Simulation summary

Q: What does r2SCAN+rVV10 give for K2HfMo3Se6S2 in P-6m2?
A: The total magnetic moment per atom is 0.00 μB/atom.

Task: estimate the HSE06 result for Bi2Sb2F15 in P1.
Answer: formation energy -2.40 eV per atom

Q: What does a learned potential, on a structure that the potential relaxed and DFT didn't give for Ba7PtTi32O72 in Pmm2?
A: The MLIP-relaxed volume (no DFT relaxation) is 12.25 Å³ per atom, the MLFF formation energy E_form of the MLFF-optimised structure without DFT re-optimisation is -3.268 eV per atom and the MLIP energy above competing phases (MLIP-relaxed structure, no DFT relaxation) is 21 meV atom⁻¹.

Q: What does r2SCAN+U give for Ba4Fe3Cr(SO4)8 in P-1?
A: The bulk elastic modulus is 40 GPa.

Task: estimate the r²SCAN result for NiRhBi4 in P2/m.
Answer: shear modulus of elasticity 33 GPa and Young's modulus 87 GPa

Q: What does r2SCAN+rVV10 give for BeNiF6 in P2_1/c?
A: The volume per atom is 10.2 Å³ per atom.

Q: What does HSE06 give for CsMgP in P4/nmm?
A: The theoretical electronic band gap is 1.96 eV.

Task: estimate the r²SCAN result for Na2Ba5In8Se5 in I4/mmm.
Answer: volume per atom 32.2 Å³ per atom

Q: What does r²SCAN give for Li12Al13O26 in P-1?
A: The total magnetic moment per atom is 0.00 μB/atom.

Q: What does r2SCAN+rVV10 give for MgSn2Sb2 in Cmc2_1?
A: The shear modulus of elasticity is 15 GPa and the Young's modulus is 39 GPa.

Task: estimate the r²SCAN result for Sc2O2Se in P-3m1.
Answer: total magnetic moment per atom 0.00 μB/atom

Q: What does r²SCAN give for a (213)-oriented surface of AgCuZnGeSe4 in I-4 (remark: may be polar)?
A: The γ_surf is 0.47 J/m^2.

Q: What does RPBE give for a (001)-oriented surface of MgV10Cu7 in Amm2 (remark: on the MgCu side of (001), C nearest to Cu, O to Mg)?
A: The RPBE activation energy for CO2 dissociation from the gas phase is 0.21 eV.

Q: What does r2SCAN+rVV10 give for ZnBeSe2 in Pmc2_1?
A: The volume per atom is 19.6 Å³ per atom.

Task: estimate the r²SCAN result for NaNi12Zn2In25 in P2.
Answer: D_calc 8.12 g cm⁻³, decomposition energy ΔE_d (compound minus competing phases) 54 meV atom⁻¹, energy of cohesion 3.14 eV per atom and N(E_F) 0.37 per eV per atom

Q: What does r²SCAN give for a (0001)-oriented surface of YAuGe in P6_3mc?
A: The γ_surf is 1.39 J/m^2.

Task: estimate the HSE06 result for CuMgBeAlS4 in Pc.
Answer: theoretical smallest valence-to-conduction band separation at the same k-point 4.04 eV

Task: estimate the r²SCAN result for a (102)-oriented surface of MgGa2SiP4 in I-42m.
Answer: ionisation energy 5.63 eV

Task: estimate the r²SCAN result for Er3WN3 in P4/nmm.
Answer: volume per atom 14.3 Å³ per atom

Task: estimate the derived from a search for surface states (r2SCAN+rVV10) result for ZnAl2Te4 in I-4 (remark: may differ on a face or cut of like energy).
Answer: fraction of the bulk semilocal band gap retained at the surface 71 %

Task: estimate the r2SCAN+rVV10 result for a (11-1)-oriented surface of Ag2CdSnTe3S in Cm.
Answer: γ_surf 0.44 J/m^2

Task: estimate the r²SCAN result for Ba2Sb2O7 in Imma.
Answer: volume per atom 14.8 Å³ per atom

Task: estimate the r²SCAN result for RaBaAlNbO6 in F-43m.
Answer: total magnetic moment per atom 0.00 μB/atom

Q: What does r2SCAN+rVV10 give for Zr2Ge2SiTe in Cmcm?
A: The D_calc is 6.65 g cm⁻³, the decomposition energy ΔE_d (compound minus competing phases) is 2 meV atom⁻¹, the energy of cohesion is 5.36 eV per atom and the N(E_F) is 0.24 per eV per atom.